An In atom (bonded to 6 O at 2.12 to 2.46 Å) in amorphous InGaZnO4 (cooled at 270 K/ps) (defect-free, quenched sample 6) was studied in LAK on r2SCAN geometries (remark: such values missed their lab check, which had only other elements; a learned potential made the glass), where its ¹¹⁵In quadrupole coupling C_Q (eQV_zz/h) equals 221 MHz.